Simulation summary

compound & system & method & distance from the Sn atom to its nearest neighbour, S (charge +4) [Å] & displacement of the Sn atom from the lattice site (charge +4) [Å] & distance from the Sn atom to its nearest neighbour, Pb (charge -1) [Å] & displacement of the Sn atom from the lattice site (charge -1) [Å] & distance from the Sn atom to its nearest neighbour, Pb (charge -2) [Å] & displacement of the Sn atom from the lattice site (charge -2) [Å] \\
\hline
B1 lead monosulfide & tin replacing sulfur & r2SCAN+rVV10 & 2.56 & 2.11 & 2.97 & 0.00 & 2.96 & 0.01 \\